First-principles data

SrPtCuGe2 in I-4m2 was studied in r²SCAN, where its reflectance (λ = 450 nm) equals 40 %, its reflectance (λ = 550 nm) equals 31 %, its reflectance (λ = 633 nm) equals 47 % and its reflectance (λ = 650 nm) equals 47 %. YCoAl3 in Pnma was studied in r²SCAN, where its shear modulus equals 63.4 GPa, its tensile modulus equals 157 GPa, its Poisson's ratio ν equals 0.24, its volumetric mass density equals 4.39 g/cm³, its bulk modulus under hydrostatic loading equals 101 GPa and its universal anisotropic index equals 0.31. Within r²SCAN, Nb2GaB in P6_3/mmc is found to have a mean Bader basin volume V_Bader of Nb of 14.3 Å3, a mean Bader basin volume V_Bader of Ga of 20.0 Å3 and a mean Bader basin volume V_Bader of B of 12.0 Å3. Within r2SCAN+rVV10, Pb3(XeF2)11(PF6)6 in C2/m is found to have a number of electrons in occupied 5p states per Xe atom of 4.6, a mean energy of the filled xenon 5p states measured from the valence band edge of -1.99 eV, a number of electrons in occupied 2p states per F atom of 5.5 and a mean energy of the filled fluorine 2p states measured from the valence band edge of -2.63 eV. Cu2CrTi3(PO4)6 in R3 was studied in r2SCAN+U, where its magnetic moment at the Cr site equals 2.39 μB. bcc tantalum metal was studied in r²SCAN, where its reflectance (λ = 450 nm) equals 40 %, its reflectance (λ = 550 nm) equals 33 %, its reflectance (λ = 633 nm) equals 56 % and its reflectance (λ = 650 nm) equals 62 %. Within r2SCAN shifted to the HSE06 gap, Cu4GeS4 in P2_1/c is found to have a long-wavelength refractive index of 2.92, a high-frequency relative permittivity of 8.52, a 589 nm refractive index of 3.24, a zero-frequency electronic birefringence Δn(0) of 0.044, a birefringence at 589 nm of 0.137 and a direct absorption edge (α = 1 μm⁻¹) of 1.45 eV. C6H7ClO4S in P2_12_12_1 was studied in r2SCAN+rVV10, where its E_f equals -0.4 eV/atom. LaNi2Al3 in Cmcm was studied in r²SCAN, where its real part of the dielectric constant at a wavelength of 633 nm equals 5.6 and its imaginary part of the dielectric function at 633 nm equals 17. Within r2SCAN+U shifted to the HSE06 gap, CrTi(PO4)2 in P1 is found to have a long-wavelength refractive index of 1.88, a high-frequency relative permittivity of 3.53, a 589 nm refractive index of 1.79, a zero-frequency electronic birefringence Δn(0) of 0.162, a birefringence at 589 nm of 0.087 and a direct absorption edge (α = 1 μm⁻¹) of 1.63 eV. Within r²SCAN, Cs3NaTc2O8 in C2/m is found to have a largest sphere-integrated spin magnetisation of 0.40 μB. Zn2Ga3Al in P21/m was studied in r²SCAN, where its 3d-projected local density of states at the Fermi level per eV per zinc atom equals 0.009, its 4s-projected local density of states at the Fermi level per eV per gallium atom equals 0.059, its 4p-projected local density of states at the Fermi level per eV per gallium atom equals 0.23 and its 3p-projected local density of states at the Fermi level per eV per aluminum atom equals 0.17. LiBaCeBr6 in P-31c was studied in r2SCAN+U, where its number of electrons in occupied 5p states per Ba atom equals 6.0, its mean energy of the filled barium 5p states measured from the valence band edge equals -12.54 eV, its number of electrons in occupied 5d states per Ce atom equals 1.6, its number of electrons in occupied 4f states per Ce atom equals 1.2, its mean energy of the filled cerium 4f states measured from the valence band edge equals -0.13 eV and its number of electrons in occupied 4p states per Br atom equals 5.6. Y2CuInS4 in Cmcm was studied in HSE, where its theoretical energy band gap equals 1.4 eV. Within r2SCAN+rVV10, NH4HF2 in Pmna is found to have a shear modulus of 11.4 GPa, a tensile modulus of 30.2 GPa, a Poisson's ratio ν of 0.33, a volumetric mass density of 1.61 g/cm³, a bulk modulus under hydrostatic loading of 28.4 GPa and a universal anisotropic index of 0.41. Experimentally, NH4HF2 (Pmna) has a density of 1.5 g/cm³ (orthorhombic). NaGd2OsO6 in P2_1/c was studied in r²SCAN, where its separation of the two highest valence bands in the VBM spin channel equals 0.00 eV.